* MgY3Pd2CuAl2 (Amm2), (110) surface, 7.5 Å film: GGA-PBEsol density of states within about 0.2 eV of the Fermi level 0.687 states/eV per atom
* FeNi4Al3 (Cmmm): PBEsol+DMFT (remark: not the ground state) largest lasting moment of a d shell in the paramagnet 2.338 μB, largest instantaneous moment of a d shell 2.588 μB
* GeNiY (No. 62), point defect B<sub>i</sub><sup>0</sup>, supercell size: 24 atoms: mBEEF density of states within about 0.4 eV of the Fermi level 0.466 states/eV per atom
* Bi<sub>2</sub>HgSn<sub>2</sub> (No. 2): LDA density of states within about 0.2 eV of the Fermi level 0.463 states/eV per atom